Computed values

optB86b-vdW run on CdGa4As4S (R3m) finished: formation energy = -0.39 eV/atom
r²SCAN run on ScZr4N6 (C2/m) finished: formation energy = -1.88 eV/atom